DFT results

Crystal	Symmetry	System	Method	Remark	Result
Cd3(SH)S2Cl	C2/c	-	r²SCAN	-	magnetization M 0.00 μB per atom
Sr2CaCrO6	P21/c	-	r2SCAN+U	-	mass per unit volume 4.65 g cm⁻³
normal spinel magnesium orthostannate	-	gap: HSE06, wavelength: 589, thickness: 500	r²SCAN	-	computed EP at the smallest direct gap 6.38 eV
YSF	P213	-	HSE	-	computed minimum direct band gap 5.32 eV; computed band gap with SOC 5.05 eV
Ba2 Hf3 O10 S2 Sr4	Cmce	-	r²SCAN	-	formation energy from the elements -3.35 eV atom⁻¹
In5Zr8N11	R-3m	-	r²SCAN	-	V/N 15.2 Å^3/atom
F8 Te1 Xe1	R-3	(02-21) surface plane	r2SCAN+rVV10	-	surface formation energy 0.08 J m-2
Ga1 Pt2 Y1	P6_3/mmc	helium at an interstitial site (He_{i})	r²SCAN	in a cell of 24 atoms	interstitial helium binding energy -1.39 eV; ΔV_rel(He_i) 4.1 Å3